Simulation summary

With HSE06, we obtain for wurtzite GaN co-doped with Ca (4.17% of cation sites) and Ge (4.17% of cation sites) (zero external stress, random alloy modelled by one Ga44Ca2Ge2N48 SQS) (remark: not checked against measurements) an electromechanical coupling coefficient k_t² of 1.8 %.
With r2SCAN+rVV10, we obtain for wurtzite Zn0.67Mg0.33O with In on 4.17% of the cation sites and compensating vacancies on 2.08% of the cation sites (stress-free, one quasi-random Zn29Mg16In2O48 cell) (remark: not checked against measurements; functionals disagree widely) an electromechanical coupling coefficient k_t² of 19.4 %.
With LDA, we obtain for Ca-substituted wurtzite ZnO (25% cation-site substitution) ((0001) film, equibiaxial strain +3%, one SQS realization, cell contents Zn36Ca12O48) (remark: not checked against measurements) an electromechanical coupling coefficient k_t² of 25.5 %.